Simulation summary

When the Al_Hf-F_O complex in monoclinic hafnia [P21/c] (charge +1, spin 1/2, on the O site with 3 Hf at a mean 2.08 Å, about C1 symmetry, nucleus: O with 3 Hf at 2.05 to 2.15 Å, 2.67 Å from the atom with the most spin) is calculated with DD-PBE0 on HSE06 geometries (remark: a lower, rearranged state exists; the sign means little, as η is near 1), the quadrupole coupling eQVzz/h of ¹⁷O is 0.62 MHz.
We ran r2SCAN on HSE06 geometries on the Ge_Si-P_Si complex in alpha-quartz silicon dioxide (charge 0, spin 1/2, about C1 symmetry, nucleus: O with 1 P at 1.49 Å and 1 Ge at 2.12 Å, 2.12 Å from the atom with the most spin) (remark: this charge is never the stable one) and found that its quadrupole coupling eQVzz/h of ¹⁷O is -4.95 MHz and its net spin on the atom (in its Voronoi cell) is 0.151 electrons.
When C_i in sapphire (aluminum oxide) (charge +1, spin 1/2, about C1 symmetry, nucleus: O with 4 Al at 1.86 to 2.00 Å, 2.4 Å from the atom with the most spin) is calculated with r2SCAN on HSE06 geometries (remark: this charge is never the stable one), the quadrupole coupling eQVzz/h of ¹⁷O is 2.75 MHz and the net spin on the atom (in its Voronoi cell) is 0.051 electrons.